First-principles data

According to r²SCAN on r²SCAN+rVV10 geometries, a surface O atom (bonded to Si, and to Ga of the adsorbate; 0.3 Å below the adsorbate-free surface's top heavy atom) beside the adsorbed product of the step O-GaEt2* → O-GaHEt* + CH2=CH2 (earlier: GaEt3 binds at O-H and loses Et as C2H6) on silanol-terminated SiO2 (α-cristobalite, (101) face) with 4.9 single ≡Si–OH sites per nm² (coverage 0.61 per nm²) (remark: the product may have lower forms) has an atoms-in-molecules (AIM) charge on O in the ground state of -1.50 e and a final-state Bader charge of O, including the core-hole charge of -0.84 e.
According to r2SCAN meta-GGA, Nb on Hf's site next to Zr on Hf's site in monoclinic HfO2 [P21/c] (charge +1) has a net Bader charge of one oxygen atom located 1.2 Å from the centre of the defect of -1.22 e, a net Bader charge of one oxygen atom located 1.4 Å from the centre of the defect of -1.32 e, a net Bader charge of one oxygen atom located 2.5 Å from the centre of the defect of -1.29 e, a net Bader charge of one oxygen atom located 2.6 Å from the centre of the defect of -1.31 e, an average Bader charge of 2 O atoms 2.8 Å from the defect center of -1.33 e and a Bader charge on a single O atom at 3.0 Å from the defect centre, the lower of 2 distinct values there of -1.29 e.
At the r²SCAN on r²SCAN+rVV10 geometries level, a surface O atom (bonded to H and 2 Zr; donating an H bond to I; 0.1 Å above the adsorbate-free surface's top heavy atom) beside reacted HI (split into I (on Zr) and H (on O)) on bare monoclinic ZrO2(-111) (coverage 0.75 per nm²) (remark: other products may be lower) shows an atoms-in-molecules (AIM) charge on O in the ground state of -1.32 e and a final-state Bader charge of O, including the core-hole charge of -0.84 e.